Simulation summary

When a neutral vanadium-on-Zr antisite (4-fold site) in VZr2S4Te2 in Cm (27-site supercell) is calculated with r2SCAN meta-GGA, the density of electronic states g(E) within roughly 0.4 eV on either side of the Fermi level is 0.383 states/eV per atom, the spin polarization near E_F is 59.61 %, the total magnetization of the cell is 5.375 μB and the max. atomic spin moment m_s is 1.509 μB.

We ran WC on Al3V5 in I-4m2 and found that its density of electronic states g(E) within roughly 0.2 eV on either side of the Fermi level is 0.723 states/eV per atom.

When the (11-20) face of Al3CoRhRu in P3m1 (4.1 Å slab) is calculated with r²SCAN+rVV10 (remark: doubtful: it includes the strain energy of another functional's geometry), the surface energy per unit area is 2.59 J/m².

We ran HSE06 hybrid DFT on Zr2SiGeO8 in I-4m2 and found that its VRH shear modulus G is 98.59 GPa, its modulus of elasticity (Hill average) is 257.5 GPa, its formation energy referenced to the I41/amd phases of ZrSiO4 and ZrGeO4 is 5.678 meV/atom, its ν_H is 0.306, its v_L (polycrystal) is 8.368 km s⁻¹ and its transverse elastic wave velocity in the polycrystal is 4.425 km s⁻¹.

We ran r²SCAN+rVV10 on C substituting for N in Hf4ZnN2S in P-6m2 (1 in 8) and found that its density of electronic states g(E) within roughly 0.4 eV on either side of the Fermi level is 0.271 states/eV per atom.

We ran DFT-LDA on In3Te in Pnma and found that its density of electronic states g(E) within roughly 0.4 eV on either side of the Fermi level is 0.374 states/eV per atom.

We ran r2SCAN meta-GGA on Y2CoRh3B4C2 in C222 and found that its density of electronic states g(E) within roughly 0.4 eV on either side of the Fermi level is 0.446 states/eV per atom and its formation energy referenced to the I4/mmm phases of YRh2B2C and YCo2B2C is 7.891 meV/atom.

When a neutral Cu interstitial in CrF5 in C2/c (36-atom cell) is calculated with r2SCAN meta-GGA (remark: doubtful: the moment doesn't fit the electron count, so bands are partly filled on this k-mesh), the total magnetization of the cell is 10.2 μB and the max. atomic spin moment m_s is 1.550 μB.

We ran DFT (PBEsol) on Ta on the Nb site (Ta_Nb) (next to 3 C) in Al2Nb4CN in P-3m1 (1/16 substitution) and found that its energy of substitution is 0.02 eV.

When Hg on the In site (Hg_In) in GaIn6N7 in R-3 (1/12 substitution) is calculated with HSE06 hybrid DFT, the calculated widest band gap in the vicinity of the Fermi level is 0.423 eV and the calculated ε(lowest unoccupied) − ε(highest occupied) is 0.000 eV.

When Ga5AlAs3Sb3 in Pm is calculated with r²SCAN0 (remark: doubtful), the calculated widest band gap in the vicinity of the Fermi level is 1.060 eV and the calculated ε(lowest unoccupied) − ε(highest occupied) is 1.060 eV.

When the (11-20) face of AuMn4C2As in P-6m2 (5.9 Å slab) is calculated with DFT (PBEsol), the work function is 4.65 eV.

We ran DFT (PBEsol) on hexagonal ditantalum nitride in P-31m and found that its density of electronic states g(E) within roughly 0.4 eV on either side of the Fermi level is 0.364 states/eV per atom.

When the (11-20) face of Pd2PtTe3Se3 in P3m1 (5.9 Å slab) is calculated with DFT (PBEsol), the density of electronic states g(E) within roughly 0.2 eV on either side of the Fermi level is 0.313 states/eV per atom.

When Ga on the Sn site (Ga_Sn) in SnLa2O5 in Pbam (1/4 substitution) is calculated with TASK, the calculated widest band gap in the vicinity of the Fermi level is 3.458 eV and the calculated ε(lowest unoccupied) − ε(highest occupied) is 0.000 eV.

When N on the O site (N_O) (next to 2 Hf and 1 W) in TiWHf2O8 in C2 (1/24 substitution) is calculated with rMS-RPBEl, the density of electronic states g(E) within roughly 0.4 eV on either side of the Fermi level is 0.287 states/eV per atom, the spin polarization near E_F is 45.63 %, the total magnetization of the cell is 3.023 μB and the max. atomic spin moment m_s is 1.066 μB.

We ran PBEsol+DMFT on Mn on the Au site (Mn_Au) (next to 9 Au and 3 Sn) in SnAu5 in R32 (1/20 substitution) and found that its largest paramagnetic-state d-shell local moment at long times is 3.893 μB and its largest instantaneous d-shell moment m_inst is 3.970 μB.

When SnBe2SiSb3As in P1 is calculated with DFT-LDA (remark: doubtful: it includes the strain energy of another functional's geometry), the formation energy referenced to the I-4 phases of Be2SnSiAs4 and Be2SnSiSb4 is 13.54 meV/atom.

When Ag4Ca4Te4I3Cl in Cm is calculated with rev-vdW-DF2 (remark: doubtful: the cell and its end members may not have kept one structure), the formation energy referenced to the R-3m phases of CaAgTeI and CaAgTeCl is 7.560 meV/atom.

When an isolated sheet of ReMoSe4 in Pmmn (4-layer stack) is calculated with HISS, the work function is 4.50 eV.

When the (11-20) face of AuCaBa2 in R3m (6.7 Å slab) is calculated with r2SCAN meta-GGA, the surface energy per unit area is 0.44 J/m².

We ran DFT (PBEsol) on MgLaYAg in P4mm and found that its lowest zone-centre optic mode frequency (negative when imaginary) is 78.79 cm-1.

We ran rev-vdW-DF2 on the (11-20) face of InTi3S6 in R-3 (8.7 Å slab) and found that its work function is 5.12 eV.

When CsLuTe2 in P63/mmc is calculated with mBEEF, the direction-averaged hole mass m_h (harmonic mean) is 0.445 mₑ.

When Al3Cu2Co in P3m1 is calculated with HSE06 hybrid DFT (remark: doubtful: it includes the strain energy of another functional's geometry), the formation energy per atom is -0.11 eV atom⁻¹.

When an isolated sheet of Hf3S2Se3Te in Cm (1 monolayer) is calculated with rVV10, the IP is 5.21 eV.

We ran HSE06 hybrid DFT on Pb substituting for Ge in GeF2 in P212121 (1 in 8) (remark: doubtful: it includes the strain energy of another functional's geometry) and found that its energy of substitution is -1.09 eV.

We ran DFT-LDA on vanadium (V) in Im-3m and found that its density of electronic states g(E) within roughly 0.4 eV on either side of the Fermi level is 1.685 states/eV per atom.

When Se on the F site (Se_F) (2-fold site) in a sheet of PtOF2 (1/16 substitution) is calculated with HSE06 hybrid DFT, the calculated widest band gap in the vicinity of the Fermi level is 1.728 eV, the calculated ε(lowest unoccupied) − ε(highest occupied) is 1.728 eV, the total magnetization of the cell is 1 μB and the max. atomic spin moment m_s is 0.574 μB.

We ran r2SCAN meta-GGA on the (10-10) face of Ga3CoLa3Ge2 in P-62m (12.4 Å slab) and found that its surface energy per unit area is 0.88 J/m².

We ran r2SCAN meta-GGA on Ba on the Rb site (Ba_Rb) in AgPdRb2F6 in I4/mmm (1/6 substitution) and found that its energy of substitution is -3.15 eV.

We ran HSE06 hybrid DFT on the (001) face of Ga3Pt2Mg4 in C2/m (10.9 Å slab) and found that its work function is 3.65 eV.